Simulation summary

* triclinic Al₃Ga₄As₇ (space group P1, triclinic), zinc substitutional on gallium (site 2 of 2), 1 in every 8 substituted: MACE-MPA-0 (machine-learned potential) ΔE_sub 0.4 eV
* tetragonal Ga₇PdY₂ (space group P-4m2, tetragonal), aluminum substitutional on gallium (site 2 of 5), 1 in every 28 substituted: PBEsol ΔE_sub 0.0 eV